Crystal; Space group; System; Theory; Remark; net magnetization [Bohr magnetons per atom]
trigonal MnBi2O6; P-31m; -; r2SCAN; not the ground state; 0.32
hexagonal RbTiBr3; P6_3/mmc; biaxially strained by -2.4% in the (11-20) plane, cell otherwise fixed; PBEsol; -; 0.27
rhombohedral TlFeCl6; R-3; UUD spin structure; HSE06; -; 0.21
orthorhombic Fe3GaN; Cmcm; (001) plane strained biaxially by +1%; PBEsol; -; 0.89